First-principles data

With OFR2, we obtain for a neutral Al antisite on the Pt site in Mo6PtAl in P-4m2, tetragonal (supercell of 32 atoms) an average DOS within approximately ±0.4 eV of the Fermi level of 0.689 states/eV per atom.
With WC, we obtain for the K2IrCl2Br4(001) surface in C2/m, monoclinic (film 11.7 angstroms in thickness) a vacuum work function of 5.8 eV.
Calculations on the PtAg(010) surface in Pmmn, orthorhombic (film 7.1 angstroms in thickness) with rMS-RPBEl (remark: doubtful: it includes the strain energy of another functional's geometry) yield a surface formation energy of 1.1 J m-2.
Calculations on SrB6 in Pm-3m, cubic with GGA-PBEsol yield a volume of 10 Å^3/atom.
Calculations on the InCu3O2(110) surface in Cmce, orthorhombic (film 9.2 angstroms in thickness) with r²SCAN yield a calculated Eg^dir of 0.871 eV.
With r²SCAN, we obtain for the VWPd4(110) surface in P4/mmm, tetragonal (film 5.8 angstroms in thickness) a ⟨dNN⟩ of 2.603 Å, a vertical distance between the film's topmost and bottommost nuclei of 4.060 Å and a shortest interatomic contact of 2.521 Å.
Calculations on Sn substituting for Cu in CuC2N3 in Cmcm, orthorhombic (substitution level 1/6) with rVV10 yield a substitution energy of 1.2 eV.
Calculations on BaYAu2 in P4/mmm with r²SCAN yield an a-axis length of 3.733 Å and a lattice parameter c of 7.739 Å.
With PET-MAD-S 1.6+D3(BJ) (machine-learned potential), we obtain for Al2Se5 in Cc, monoclinic a K0 of 21 GPa.
With r²SCAN, we obtain for the In3Te(110) surface in P4/mmm, tetragonal (film 11.1 angstroms in thickness) a vacuum work function of 4.1 eV.
Calculations on NbCoP in Pnma, orthorhombic with SOGGA11 yield an average DOS within approximately ±0.4 eV of the Fermi level of 0.750 states/eV per atom.
Calculations on Hf6PdSb in Pm-3, cubic with GGA-PBEsol yield an average DOS within approximately ±0.4 eV of the Fermi level of 0.926 states/eV per atom, a Hill-averaged shear modulus GH of 57.54 GPa, an isotropic Young's modulus in the Voigt–Reuss–Hill (VRH) scheme of 150.1 GPa, a C11 of 238.6 GPa, a C12 of 72.03 GPa and a C44 of 44.75 GPa.